Computed values

Pt2KAs2 in No. 139 / PBEsol (remark: without LO-TO splitting) / highest optical phonon frequency at Γ: 194 cm^-1
CuIrBa2 in No. 160, -0.75% biaxial strain in the (0001) plane / PET-OMAD-S (machine-learned potential) (remark: without LO-TO splitting) / highest optical phonon frequency at Γ: 203 cm^-1